Simulation summary

| crystal | space group | method | result |
|---|---|---|---|
| hexagonal Rh$_6$Si$_2$B | #189 | DFT (r2SCAN) | average volume per atom 12.4 Å³/atom |
| monoclinic dipotassium hexafluorostannate (K$_2$SnF$_6$) | #14 | DFT (r2SCAN) | enthalpy of formation -2.97 eV atom⁻¹ |
| CuTe2Cl | P21212 | r2SCAN+rVV10 | enthalpy of formation -0.35 eV atom⁻¹ |
| KRuO3 | P63/mmc | DFT (r2SCAN) | mass per unit volume 4.74 g/cm^3; energy above the convex hull of competing phases -19 meV/atom; cohesive energy 4.56 eV atom⁻¹ |